Computed values

* Al₂Ti in Cmmm, titanium atoms randomly occupying aluminum lattice sites, 9% Al-site defects, equivalent to 6.2 in every 100 lattice sites, spins initialized ferromagnetically: PBEsol (remark: relaxed without spin) typical distance from Ti to the nearest Ti 2.82 Å, typical distance from Ti to the nearest Al 2.73 Å, typical distance from Al to the nearest Al 2.75 Å
* α-Al₂O₃(11̄02) (initially bare) after replacement of 6.6 O/nm² with 2 Br per O, removal of one surface atom as AlBr3(g), 1.22 nm² surface cell: RPBE//r²SCAN+rVV10 (remark: not checked against measurements; a rebuilt layer, which a real surface needn't reach; an upper bound) removal energy (at the easiest site found, with any ligands taken from the surface) -0.13 eV
* C replacing O, plus added H, near the interface of an amorphous SiO₂ layer on amorphous InGaZnO₄, z = 6.7 Å into amorphous InGaZnO₄, with z = 0 at interface 2: TASK (remark: one site in one model; the glass itself may hold the carrier; the passivant doesn't stay bonded at the defect; a nearby site is lower; a lower state of another sort isn't counted; includes a wider rearrangement of the stack; an unsure charge correction; its depth differs with its charge; the same calculation in HSE06 missed its lab check) transition level above valence band of amorphous InGaZnO4 (+7/+3) 1.69 eV
* V_O–2H complex near the Al₂O₃/GaN(0001) interface, a-Al₂O₃/GaN(0001) Ga-face, interface 1, 0.8 Å into the a-Al₂O₃: TASK (remark: one site in one model; one charge is only metastable; the passivant doesn't stay bonded at the defect; a nearby site is lower; a lower state of another sort isn't counted; the same calculation in HSE06 missed its lab check) transition level above valence band of GaN (+4/+2) -0.04 eV